Calculated properties

Compound	Symmetry	Functional	Calculated bandgap energy [eV]
Li2Mg3Ge2Se8	P-4	DFT-HSE06	2.65